Calculated properties

| Compound | System | Method | Remark | Result |
|---|---|---|---|---|
| S-doped Janus 2H-WSSe monolayer, S on the W sublattice, free-standing | - | dielectric-dependent range-separated hybrid r2SCAN | an unsure charge correction; such values missed their lab check | (1−/2−) CTL above the VBM 2.87 eV; (1−/2−) CTL below the CBM -0.10 eV; (-1/-2) charge transition level relative to the vacuum level -3.25 eV |
| amorphous Ga-Zn oxide (Ga:Zn = 2:1) | O atom (bonded to 2 Ga and 2 Zn; 2.68 Å from the defect) at interstitial H (charge -1; as a hydroxyl; nearest metals Zn at 2.4 Å, Zn at 2.5 Å, Zn at 2.6 Å, Zn at 2.8 Å and Ga at 2.8 Å) | LAK on r2SCAN geometries | such values missed their lab check; a learned potential made the glass; metals trap two of the electrons, and in HSE06 such forms are almost never as stable as charge +1; includes a lasting rearrangement of the glass | oxygen-17 quadrupolar coupling C_Q -3.55 MHz |